The C_As defect in Al5As3S3 (Pmm2) (1c site (0.5, 0, 0.26)) was studied in r2SCAN with HSE06 band edges, where its (0/−1) charge transition level above the VBM equals 0.08 eV and its (0/−1) charge transition level below the CBM equals 2.23 eV.